DFT results

non-centrosymmetric orthorhombic Pca21 HfO2 with Se on 6.25% of the anion positions (stress-free, Hf32O60Se4 cell) was studied in HSE06 (remark: not checked against measurements), where its K_VRH equals 196 GPa and its modulus of rigidity (Hill average) equals 89 GPa.
the tetragonal (P42/nmc) phase of Hf0.5Zr0.5O2 with cation-site Al on 6.25% of cation sites and anion-site F on 3.12% of anion sites (stress-free, one quasi-random Hf15Zr15Al2O62F2 cell) was studied in r2SCAN+rVV10 (remark: not checked against measurements), where its K_VRH equals 178 GPa and its modulus of rigidity (Hill average) equals 50 GPa.
Within HSE06, ZrO2:(Y,W) in the polar Pca2₁ phase, on 6.25% and 3.12% of cation sites respectively (stress-free, one quasi-random Zr29Y2WO64 cell) (remark: not checked against measurements) is found to have a K_VRH of 189 GPa and a modulus of rigidity (Hill average) of 102 GPa.
Within r2SCAN+rVV10, (Ge, Ti)-codoped t-ZrO2 (P42/nmc) with dopants on 6.25% and 6.25% of cation sites, respectively (stress-free, one quasi-random Zr28Ge2Ti2O64 cell) (remark: not checked against measurements) is found to have a K_VRH of 183 GPa and a modulus of rigidity (Hill average) of 46 GPa.
Within r2SCAN+rVV10, Hf0.5Zr0.5O2:(Mg,Nb) in the polar Pca2₁ phase, on 6.25% and 12.5% of cation sites respectively (stress-free, one quasi-random Hf13Zr13Nb4Mg2O64 cell) (remark: not checked against measurements) is found to have a K_VRH of 200 GPa and a modulus of rigidity (Hill average) of 106 GPa.
Within LDA, HfO2:(Sc,Mo) in the polar Pca2₁ phase, on 6.25% and 3.12% of cation sites respectively (stress-free, one quasi-random Hf29Sc2MoO64 cell) (remark: not checked against measurements) is found to have a K_VRH of 228 GPa and a modulus of rigidity (Hill average) of 116 GPa.
HfO2:(Si,Sn) in the polar Pca2₁ phase, on 6.25% and 6.25% of cation sites respectively (stress-free, one quasi-random Hf28Si2Sn2O64 cell) was studied in r²SCAN (remark: not checked against measurements; the polar phase is strongly distorted; uncertain, as one strain is very soft), where its K_VRH equals 147 GPa and its modulus of rigidity (Hill average) equals 63 GPa.
polar orthorhombic (Pca21) Hf0.75Zr0.25O2 with Gd on 6.25% of the cation sites and compensating vacancies on 1.56% of the O sites (stress-free, one quasi-random Hf23Zr7Gd2O63 cell) was studied in HSE06 (remark: not checked against measurements), where its K_VRH equals 208 GPa and its modulus of rigidity (Hill average) equals 105 GPa.
La- and H-doped o-HfO2 (Pca2₁), La on 6.25% of cation sites and H on 3.12% of anion sites (stress-free, one quasi-random Hf30La2O62H2 cell) was studied in HSE06 (remark: not checked against measurements), where its K_VRH equals 204 GPa and its modulus of rigidity (Hill average) equals 108 GPa.
Within LDA, polar o-Hf0.25Zr0.75O2 with 6.25% of the cations replaced by Sr and 3.12% of the O sites left vacant as compensation (stress-free, one quasi-random Zr23Hf7Sr2O62 cell) (remark: not checked against measurements) is found to have a K_VRH of 205 GPa and a modulus of rigidity (Hill average) of 96 GPa.
Hf0.5Zr0.5O2:(Ge,Ce) in the polar Pca2₁ phase, on 6.25% and 6.25% of cation sites respectively (stress-free, one quasi-random Hf14Zr14Ge2Ce2O64 cell) was studied in LDA (remark: not checked against measurements; uncertain, as one strain is very soft), where its K_VRH equals 212 GPa and its modulus of rigidity (Hill average) equals 96 GPa.
Within r2SCAN+rVV10, HfO2:(Ba,Nb) in the polar Pca2₁ phase, on 6.25% and 12.5% of cation sites respectively (stress-free, one quasi-random Hf26Nb4Ba2O64 cell) (remark: not checked against measurements) is found to have a K_VRH of 191 GPa and a modulus of rigidity (Hill average) of 100 GPa.
HfO2:La,Y (P21/c monoclinic), La on 3.12% and Y on 3.12% of cation sites, compensating vacancies on 1.56% of O sites (stress-free, one quasi-random Hf30LaYO63 cell) was studied in r2SCAN+rVV10 (remark: not checked against measurements), where its K_VRH equals 176 GPa and its modulus of rigidity (Hill average) equals 97 GPa.
Within LDA, polar orthorhombic (Pca21) Hf0.75Zr0.25O2 with Ti on 6.25% of the cation sites (stress-free, one quasi-random Hf23Zr7Ti2O64 cell) (remark: not checked against measurements) is found to have a K_VRH of 228 GPa and a modulus of rigidity (Hill average) of 116 GPa.
polar orthorhombic (Pca21) Hf0.5Zr0.5O2 with La on 6.25% of the cation sites, Y on 6.25% of the cation sites and compensating vacancies on 3.12% of the O sites (stress-free, one quasi-random Hf14Zr14La2Y2O62 cell) was studied in LDA (remark: not checked against measurements), where its K_VRH equals 219 GPa and its modulus of rigidity (Hill average) equals 90 GPa.
Within r2SCAN+rVV10, monoclinic (P21/c) Hf0.5Zr0.5O2 with Ga on 3.12% of the cation sites, Sc on 3.12% of the cation sites and compensating vacancies on 1.56% of the O sites (stress-free, one quasi-random Hf15Zr15GaScO63 cell) (remark: not checked against measurements) is found to have a K_VRH of 189 GPa and a modulus of rigidity (Hill average) of 95 GPa.